Calculated properties

Task: estimate the vdW-DF-cx result for a neutral N interstitial in Ti5GeSi2 (Fmmm) (32-atom cell, from the pure elements) (remark: doubtful: it includes the strain energy of another functional's geometry).
Answer: formation energy -1.85 eV

Q: What does r²SCAN give for a neutral Al vacancy (site 1 of 5) in Al5As2Sb3 (R3m) (40-atom cell, from the pure elements) (remark: doubtful)?
A: The formation energy is 2.66 eV.

Task: estimate the GGA-PBEsol result for neutral Cs_{K} in tetragonal Cs4KCuO2Se (P4/mmm, no. 123) (pure-element reservoirs, 36-atom supercell).
Answer: formation energy 0.01 eV

Q: What does r²SCAN+SOC give for neutral V_{Al} (next to 9 Al and 3 Cu) in triclinic MoCuAl10 (P-1, no. 2) (pure-element reservoirs, 36-atom supercell) (remark: doubtful: it includes the strain energy of another functional's geometry)?
A: The formation energy is 0.22 eV.